| crystal | space group | theory | result |
|---|---|---|---|
| monoclinic Cs₂Zn₃TeS₃ | C2, no. 5 | HSE06 | computed Eg^dir 3.47 eV |
| rhombohedral MnReCl₆ | R3, no. 146 | r2SCAN+U | heat of formation -1.2 eV/atom |
| rhombohedral AgSnBr₃ | R3c, no. 161 | r2SCAN+rVV10 | mass density 4.98 g cm⁻³; energy relative to competing phases 39 meV/atom; cohesive energy 2.85 eV/atom |
| orthorhombic ZrBrCl | Pnma, no. 62 | r2SCAN+D3 | magnetic moment 0.0 μ_B/atom |
| tetragonal ZrCo₄Si₂ | P4₂/mnm, no. 136 | r²SCAN | maximum magnetic moment on an individual atom 1.54 Bohr magnetons; volume magnetization μ0M 0.76 T; Fermi-level spin polarization magnitude 23 %; energy advantage of parallel spin alignment over the best alternative arrangement 19 meV per magnetic atom |
| hexagonal FeN | P6₃mc, no. 186 | r²SCAN | maximum magnetic moment on an individual atom 3.23 Bohr magnetons; volume magnetization μ0M 0.00 T; energy advantage of parallel spin alignment over the best alternative arrangement -450 meV per magnetic atom |
| cubic TaTl₃Po₄ | I-43m, no. 217 | r2SCAN+rVV10 | heat of formation -0.1 eV/atom |
| MnFeNi2Sb2 | P-4m2 | r²SCAN | cell volume per atom 17 A^3/atom |